DFT results

formula; space group; case; functional; lattice parameter a [Å]; cell parameter along the b axis [Å]; lattice constant c [Å]; density [g/cc]; mean NN distance [Å]; min. Si–1NN distance [Å]
Ti2SiGe; Pmmm, no. 47; (001)-plane biaxial strain: -3%; GGA-PBE; 3.552; 3.674; 4.636; 5.392; 2.555; 2.555